DFT results

formula, space group, case, method, result
Ag3Cu3Ga2, Pmmm, -, GGA-PBEsol, volume per atom 14.3 A^3/atom
BeCN2, I-42d, -0.75% biaxial strain in the (001) plane, PET-MAD-S 1.6 (machine-learned potential), ΔE vs. the undeformed cell 0.379 meV per atom; ⟨σ∥⟩ (tension positive) -0.878 GPa